DFT results

- In–O bond cleavage in In(OH)2(H2O)-OIn(OH)2(H2O) (a cluster model of In2O3) by OH⁻ in aqueous solution, hydrolytic pathway, 1 M etchant, 3 added explicit waters: PBE0-D3(BJ)/SMD//B3LYP-D4 (remark: this method missed its lab check; includes the metal's uptake of water; the metal may hold too few waters; forms with a further bridge, which can be much lower, were left out) ΔGRC relative to isolated reactants (T = 25 °C) -50.1 kJ/mol, Gibbs free energy of activation for In–O bond cleavage at 25 °C relative to the separated reactants -28.9 kJ/mol, ΔGPC relative to isolated reactants (T = 25 °C) -37.0 kJ/mol
- gaseous Nb(SH)4⁻, triplet, anion of: tetrakis(sulfanyl)niobium: ωB97X-D3(BJ) (remark: a ground state's spin is unsure) centre-to-ligand Nb–S distance 2.421 Å, smallest S–Nb–S valence angle 99 °, widest S–Nb–S angle 116 °
- amorphous In-Zn oxide (In:Zn = 2:1), O atom (bonded to 3 In and 1 Zn; 3.40 Å from the defect) at an O vacancy (charge +2; the missing O was bonded to 4 In; nearest metals In at 2.0 Å, In at 2.1 Å, In at 2.3 Å, In at 2.6 Å and In at 3.4 Å): LAK on r2SCAN geometries (remark: such values missed their lab check; a learned potential made the glass) ¹⁷O quadrupolar coupling constant C_Q 3.13 MHz
- gaseous Cu(NMe2), name: (dimethylamido)copper: ωB97M-V//ωB97X-D3(BJ) (remark: not checked against measurements) vertical IP 6.98 eV, electron affinity (vertical) 0.69 eV, adiabatic electron affinity EA_ad 0.80 eV, anion vertical electron detachment energy (VEDE) 0.87 eV
- supported Ru cluster (3 atoms) on clean TiO2(110) in the rutile structure, prior to any reaction with the substrate: PBEsol (remark: the same calculation in r2SCAN+rVV10 missed its lab check; depends on the slab's thickness) energy of the heaped or upright form less the flat-lying form 0.60 eV
- host Al-O bond close to the interface of an amorphous Al2O3 film on amorphous InGaZn4O7, 1.3 Å into the amorphous Al2O3 from interface 2, total charge 0, reaction: Al-O + H2 → Al-H + H-O: r2SCAN+rVV10 (remark: one path at one site in one model; more than one step, with one saddle converged; not checked against measurements) barrier for the forward reaction 2.51 eV, reverse energy barrier 0.48 eV
- aqueous species BF4⁻, singlet tetrahedral complex: B3LYP-D4/C-PCM with no outer waters zero-point vibrational energy (ZPVE) 35.9 kJ/mol, harmonic vibrational wavenumber of the in-phase B–ligand stretch 749 cm^-1, co-ordination number of the boron centre 4
- F_O in low-density a-InGaZnO4 (5.24 g/cm³), O site with bond lengths of 2.02, 2.04 Å (O–Zn) and 2.22, 2.23 Å (O–In) before defect formation, εF at the CBM, μ = ½E(F2) and ½E(O2): HSE06 (remark: a learned potential made the glass; not checked against measurements; one site in one model) energy required to form the defect in charge state +1 -0.93 eV, energy required to form the defect in charge state -1 0.10 eV
- bare Cu(111), reaction OctPO3H2 → C8H18O3P* + H* (by O-H scission; OctPO3H2 = octylphosphonic acid), 1.48 nm² cell, gas at 10 Pa: transition-state theory on optB88-vdW//r2SCAN+rVV10 (remark: r2SCAN+rVV10 missed its lab check on sticking probabilities; crowded by its periodic images) Arrhenius activation energy referenced to the adsorbed state at 250 °C 0.61 eV, log10 of the first-order rate constant for reaction of the adsorbed species, in s⁻¹, at 250 °C 7.5, log10 of the reverse rate constant in s⁻¹ at 250 °C 5.9, log10 of the probability of reaction per gas-surface collision at 250 °C 0.0
- isolated neutral Ti–Rb atom pair, lowest-energy electronic solution found, vs. two non-interacting atoms: scalar-relativistic MP2 (remark: not checked against measurements) potential energy of interaction with the atoms 0.4 Å apart 2721.5 eV, potential energy of interaction with the atoms 0.45 Å apart 1920.0 eV, potential energy of interaction with the atoms 0.5 Å apart 1401.4 eV, potential energy of interaction with the atoms 0.6 Å apart 812.6 eV, potential energy of interaction with the atoms 0.7 Å apart 501.8 eV, potential energy of interaction with the atoms 0.8 Å apart 317.2 eV
- gas-phase reaction Ag(NEtMe) → Ag(NHMe) + C2H4: transition-state theory on r2SCAN-D4//PBE0-D3(BJ) (remark: not checked against measurements; the program warned about an electronic state) lg(k∞/s⁻¹) at T = 200 °C -7.5, lg(k∞/s⁻¹) at T = 300 °C -3.9, lg(k∞/s⁻¹) at T = 400 °C -1.3
- hydrogenated amorphous silicon carbonitride (SiCN:H) with 39% H (modelled as Si36N22C28H54), reaction Si-CH3 + HF → Si-F + CH4 of one molecule with one Si-CH3 bond, at one 1.87 Å bond picked for a low transition state, with the attacked Si bonded to 2 N and 2 C, and the leaving C to 3 H and 1 Si at angles of 110°, 111° and 113° to the bond: rev-vdW-DF2 on r2SCAN+rVV10 geometries (remark: the same calculation in r2SCAN+rVV10 missed its lab check on reaction energies; the glass is a bond-switching model) reaction energy E_rxn (w.r.t. the isolated molecule and bare glass, by-product outgassed, negative if downhill) -1.49 eV
- surface reaction CH3NH_ads → CH3_ads + NH_ads on NbSi2(10-12), Si termination: harmonic transition-state theory on r2SCAN+rVV10//rev-vdW-DF2 (remark: the same calculation in rev-vdW-DF2 missed its lab check on barriers; the surface itself rearranges) log10 of the forward rate coefficient in s⁻¹ at 200 °C -10.6, log10 of the forward rate coefficient in s⁻¹ at 300 °C -6.3, log10 of the forward rate coefficient in s⁻¹ at 400 °C -3.2, log₁₀(k_−1/s⁻¹), reverse step, per site with θ = 1 for each reacting adsorbate, T = 300 °C -14.0
- beta-Si3N4, pair made of titanium incorporated on the silicon sublattice and hydrogen at an interstitial site, charge -2, spin 1/2, about Cs symmetry, nucleus: H with 2 Si at 1.75 Å and 1 Ti at 1.78 Å, part of the defect, 1.78 Å from the atom with the most spin: PBEsol on HSE06 geometries ¹H isotropic hyperfine coupling constant -15.7 MHz, ¹H anisotropic hyperfine constant b (A∥ = a + 2b) 9.48 MHz, local spin population from Voronoi analysis 0.014 electrons
- the aqueous cleavage of the Si-C bond of SiF3-CH3 (a cluster model of a low-k organosilicate) by water (helped by NH3), 3 further explicit waters, etchant at 1 mol/L, associative path: PBE0-D3(BJ)/SMD//B3LYP-D4 (remark: this method missed its lab check) overall free-energy barrier ΔG‡ (25 °C, largest climb from the reactants or any earlier minimum) 140.3 kJ/mol, log10 of the Eyring rate constant per bond (s⁻¹) at 25 °C and 1 M etchant -11.8
- gas-phase dissociative ionization e⁻ + CrCp2 → CrCp⁺ + Cp + 2 e⁻: PBE0-D3(BJ)//ωB97X-D3(BJ) (remark: not checked against measurements) thermochemical onset at 0 K 9.96 eV
- the reaction TaH2(Cp)* → TaH(Cp)* + H* on N-terminated ε-TaN(10-11): rev-vdW-DF2 (remark: the barrier may be too low, as DFT didn't follow the whole path) Ta-H separation at the saddle point for the dissociating bond 2.63 Å, abs(ν_imag) at the TS, rigid slab 473 cm^-1, Q_ads^TS (Bader, net) 0.05 e, zero-point vibrational energy correction to the forward reaction barrier -0.12 eV
- bare alpha-Al2O3 (0001), C atom (bonded to H, 2 C and Mg; C-C 1.40 to 1.45 Å, C-Mg 2.50 Å) of intact adsorbed MgCp2, at a coverage of 0.73/nm²: r2SCAN ΔSCF on r2SCAN+rVV10 geometries (remark: not checked against measurements; partly dissociated, with a bond stretched by over 18%) ΔEB(C 1s) relative to C bound to H, 2 C and Mg in the free Mg(C5H5)2 molecule -1.16 eV, initial-state part of the C 1s shift (relative to C bonded to H, 2 C and Mg in gaseous MgCp2) -0.16 eV, final-state (screening) part of the C 1s shift (relative to C bonded to H, 2 C and Mg in gaseous MgCp2) -1.00 eV
- electron-impact dissociative attachment of AsH2(OH) gas forming AsH(OH) and H⁻: r2SCAN-D4//ωB97X-D3(BJ) (remark: not checked against measurements) thermochemical onset at 0 K 2.15 eV
- the gas-phase dissociative ionization e⁻ + SiH3(CH2tBu) → SiH3⁺ + CH2tBu + 2 e⁻: CCSD(T)//ωB97X-D3(BJ) (remark: not checked against measurements) thermochemical onset at 0 K 11.71 eV
- decomposition of surface-bound cyclo[CH(SiCl2)CHCHCHCH] to surface cyclopentadienyl and surface SiCl2 on CoSi2(111) terminated by Si: rev-vdW-DF2 Si-C separation at the saddle point for the dissociating bond 2.48 Å, abs(ν_imag) at the TS, rigid slab 188 cm^-1, Q_ads^TS (Bader, net) -0.63 e, zero-point vibrational energy correction to the forward reaction barrier -0.05 eV
- elementary step Ir(CH2CHCH2)(CO)3* → Ir(CH2CHCH)(CO)3* + H* at the Al/Ir-terminated (110) surface of IrAl: optB88-vdW//rev-vdW-DF2 (remark: the same calculation in rev-vdW-DF2 missed its lab check) transition-state energy relative to the adsorbed reactant 0.99 eV, transition-state energy referenced to the vapor-phase reactant -2.51 eV
- Hf replacing one Si atom at a depth of 3.1 Å in Ni-terminated δ-Ni2Si(100), indices refer to a cell with b < a < c: r2SCAN+rVV10 on rescaled rev-vdW-DF2 geometries (remark: the same calculation in rev-vdW-DF2 missed its lab check on pure metals; the clean slab may be magnetic; metastable, as a structure with a displaced host atom lies lower) substitution energy of Hf for Si relative to bulk Hf and bulk Si 1.08 eV
- OH-terminated amorphous SiO2 (4.1 OH nm⁻²), reaction [C6H4N3]* + Ru(EtCp)2 → EtCp* + [C6H4N3]Ru(EtCp) (Ru(EtCp)2 = bis(ethylcyclopentadienyl)ruthenium) at a full inhibitor layer of benzotriazole (bound by benzotriazole + OH* → C6H4N3* + H2O; 2.1 per nm²), less one molecule per cell,, supercell area of 1.45 nm²: ωB97M-V//r2SCAN+rVV10 (remark: not checked against measurements; one patch of a glass that a learned potential made; the reference layer relaxed to a lower form; the slab has a lower form) energy of the adsorbed products relative to the separated reactants 1.79 eV